First-principles data

Crystal; Space group; Method; ΔEf [eV atom⁻¹]
MgSn4Se5; C2/m; PBEsol; -0.6